Calculated properties

* Ca1 Sb2 Sn1 [I4/mcm]: r²SCAN+rVV10 tin 5s occupation number per atom 1.5, Sn 5s-band center vs. EF (occupied states) -7.63 eV, tin 5p occupation number per atom 2.4, antimony 5s occupation number per atom 1.8, Sb 5s-band center vs. EF (occupied states) -8.99 eV, antimony 5p occupation number per atom 3.9
* Br4 Cs1 Cu1 K1 [P21/m]: r²SCAN+rVV10 shifted to the HSE06 gap refractive index n (λ → ∞) 1.90, high-frequency relative permittivity 3.60, refractive index at 589 nm 1.86, birefringence Δn at long wavelengths 0.277, birefringence value (Δn) at λ = 589 nm 0.653, optical absorption edge at 1 μm⁻¹ (direct transitions only) 1.63 eV